[PW91] Mo2Fe in Fmmm, (001) surface, 6.4 Å film: electronic density of states near the Fermi level (within about 0.2 eV) = 1.010 states/eV per atom, spin polarisation of the electronic states near the Fermi level = -2.40 %, maximum atom-resolved spin moment = 2.373 μB
[DFT (r2SCAN)] orthorhombic AlCu2F8In in Immm (remark: doubtful: it includes the strain energy of another functional's geometry): mixing energy relative to CuInF4 and CuAlF4 in the Cmmm structure = 9.306 meV per atom
[DFT (r2SCAN)] B2 CsI(110), film 6.6 angstroms in thickness: ionization energy = 5.27 eV; vs experiment: CsI (Pm-3m): ionisation energy 6.4 eV (photoemission threshold)
[DFT (PBE)] trigonal CdMgS4Zn2(11-20) in P3m1, film 7.9 angstroms in thickness: ionization energy = 6.15 eV